Simulation summary

harmonic transition-state theory on RPBE//rev-vdW-DF2 predicts that the reaction Mo(CH3)Cp2Cl* + H* → MoCp2Cl* + CH4* on Mo(110) (remark: the barrier may be far too high, as the path may not begin at the reactant's lowest pose) has a log₁₀(k_1/s⁻¹), forward step, per site with θ = 1 for each adsorbed reactant, T = 200 °C of -11.3, a log₁₀(k_1/s⁻¹), forward step, per site with θ = 1 for each adsorbed reactant, T = 300 °C of -7.1, a log₁₀(k_1/s⁻¹), forward step, per site with θ = 1 for each adsorbed reactant, T = 400 °C of -4.1 and a log10 of the reverse rate constant in s⁻¹ at 300 °C, per site at unit coverages of -9.7. r2SCAN+rVV10 gives wurtzite AlN with Ca on 16.7% of the cation sites and Ti on 16.7% of the cation sites ((0001) film at +1% biaxial strain, one quasi-random Al32Ca8Ti8N48 cell) a mass density of 3.289 g/cc, an effective IR-active phonon frequency for E ⊥ c of 567 cm-1 and an effective polar phonon frequency along c of 491 cm-1.